1. amorphous SiO₂ with 4.1 OH per 100 Å² of surface, TiBr4 adsorbed on a full inhibitor layer of (dimethylamino)trimethylsilane (bound by SiMe3(NMe2) + H* → SiC3H9* + C2H7N; 2.8 per nm²), 1.45 nm² cell, gas at 10 Pa: transition-state theory on rev-vdW-DF2//r2SCAN+rVV10 (remark: not checked against measurements; one patch of a glass that a learned potential made; the slab has a lower form; with estimated vibrations) log10 of the equilibrium fractional coverage of the molecular (non-dissociated) precursor state at 400 °C, ignoring its reactions -10.8
2. clean (101̄0) surface of ruthenium, bis(ethylcyclopentadienyl)ruthenium adsorbed, 0.92 nm² cell, gas at 10 Pa: transition-state theory on r2SCAN+rVV10 (remark: crowded by its periodic images; its electronic state is in doubt; r2SCAN+rVV10's magnetism here may be an artefact; the adsorbed molecule has a nearly broken bond) log10 of the equilibrium fractional coverage of the molecular (non-dissociated) precursor state at 250 °C, ignoring its reactions 0.0
3. amorphous Si₃N₄ film surface with NH₂ and NH site densities of 4.3 and 4.3 nm⁻², respectively, tricarbonyl(trimethylenemethane)ruthenium adsorbed on a full inhibitor layer of phenol (bound by phenol → C6H5O* + H*; 1.7 per nm²), less one molecule per cell,, 1.16 nm² cell, gas at 10 Pa: transition-state theory on optB88-vdW//r2SCAN+rVV10 (remark: not checked against measurements; one patch of a glass that a learned potential made; the slab has a lower form; with estimated vibrations) log10 of the equilibrium fractional coverage of the molecular (non-dissociated) precursor state at 250 °C, ignoring its reactions -5.5
4. hydroxylated m-HfO₂(1̄11) (2.3 terminal OH/nm², 2.3 bridging OH/nm²), (cyclopentadienyl)tris(dimethylamido)hafnium adsorbed, 1.31 nm² cell, gas at 10 Pa: transition-state theory on ωB97M-V//r2SCAN+rVV10 (remark: not checked against measurements) log10 of the equilibrium fractional coverage of the molecular (non-dissociated) precursor state at 250 °C, ignoring its reactions -3.8
5. clean (110) surface of tungsten, Hf(NO3)4 adsorbed on a full inhibitor layer of aniline (bound by aniline → C6H6N* + ½ H2; 2.7 per nm²), 1.48 nm² cell, gas at 10 Pa: transition-state theory on r2SCAN+rVV10 (remark: not checked against measurements; the adsorbed precursor is ionized, so this holds only at about one per cell; with estimated vibrations) log10 of the equilibrium fractional coverage of the molecular (non-dissociated) precursor state at 250 °C, ignoring its reactions -2.9
6. amorphous MoO3 with 4.1 OH per nm² (a model of molybdenum's native oxide), tetrakis(dimethylamido)hafnium adsorbed on a full inhibitor layer of bis(dimethylamino)dimethylsilane (bound by SiMe2(NMe2)2 + H* → SiC4H12N* + C2H7N; 2.0 per nm²), less one molecule per cell,, 1.46 nm² cell, gas at 10 Pa: transition-state theory on r2SCAN+rVV10 (remark: not checked against measurements; one patch of a glass that a learned potential made; with estimated vibrations) log10 of the equilibrium fractional coverage of the molecular (non-dissociated) precursor state at 250 °C, ignoring its reactions 0.0
7. bare TiN(100) slab, RuO4 adsorbed on a full inhibitor layer of butyltrihydroxysilane (bound by Si(nBu)(OH)3 → SiC4H11O3* + ½ H2; 5.6 per nm²), 1.78 nm² cell, gas at 10 Pa: transition-state theory on r2SCAN+rVV10 (remark: not checked against measurements; with estimated vibrations) log10 of the equilibrium fractional coverage of the molecular (non-dissociated) precursor state at 250 °C, ignoring its reactions -6.1
8. clean (111) surface of copper, HfCl4 adsorbed on a full inhibitor layer of butylsilane (bound by SiH3(nBu) → SiC4H11* + ½ H2; 6.1 per nm²), less one molecule per cell,, 1.48 nm² cell, gas at 10 Pa: transition-state theory on rev-vdW-DF2//r2SCAN+rVV10 (remark: not checked against measurements; with estimated vibrations) log10 of the equilibrium fractional coverage of the molecular (non-dissociated) precursor state at 250 °C, ignoring its reactions -9.6
9. wurtzite CoO(0001) with 5.7 bridging OH per nm² (a model of cobalt's native oxide), MoCl5 adsorbed on a full inhibitor layer of butylphosphonic acid (bound by BuPO3H2 → PC4H10O3* + H*; 2.8 per nm²), 1.40 nm² cell, gas at 10 Pa: transition-state theory on optB88-vdW//r2SCAN+rVV10 (remark: not checked against measurements; this method nearly closes the oxide's gap; with estimated vibrations) log10 of the equilibrium fractional coverage of the molecular (non-dissociated) precursor state at 400 °C, ignoring its reactions 0.0
10. bare Mo(110), Mo(CO)6 adsorbed on a full inhibitor layer of N,N-dimethylaniline (bound by PhNMe2 → C8H10N* + ½ H2; 2.0 per nm²), less one molecule per cell,, 1.54 nm² cell, gas at 10 Pa: transition-state theory on r2SCAN+rVV10 (remark: not checked against measurements; the adsorbed molecule has taken so much charge that it has all but reacted; with estimated vibrations) log10 of the equilibrium fractional coverage of the molecular (non-dissociated) precursor state at 250 °C, ignoring its reactions 0.0
11. bare amorphous Al2O3, tricarbonyl(trimethylenemethane)ruthenium adsorbed, 1.11 nm² cell, gas at 10 Pa: transition-state theory on rev-vdW-DF2//r2SCAN+rVV10 (remark: this method missed its lab check on desorption; one patch of a glass that a learned potential made; the adsorbed molecule has a nearly broken bond) log10 of the equilibrium fractional coverage of the molecular (non-dissociated) precursor state at 250 °C, ignoring its reactions -3.6
12. hydroxylated monoclinic ZrO2(-111), with 4.5 bridging OH per nm², carrying the product of O-H* + MoCp2H2 → O-MoH2(C5H5)* + CpH, H2 adsorbed, 1.33 nm² cell, gas at 10 Pa: transition-state theory on rev-vdW-DF2//r2SCAN+rVV10 (remark: not checked against measurements) log10 of the equilibrium fractional coverage of the molecular (non-dissociated) precursor state at 250 °C, ignoring its reactions -8.2